Computed values

reaction Ru(EtCp)2(g) + Al(C2H5)3(g) → RuAl(s) + 2 cyclo[C(CHCH3)CHCHCHCH](g) + 3/2 C2H4(g) + 3/2 C2H6(g) + H2(g) by optB88-vdW//rev-vdW-DF2 (remark: this method missed its lab check, putting depositions too far uphill) -> electronic reaction energy 1.36 eV, reaction free energy with each gas at 1 bar (200 °C) -1.77 eV, reaction free energy with each gas at 1 bar (300 °C) -2.35 eV, reaction free energy with each gas at 1 bar (400 °C) -2.91 eV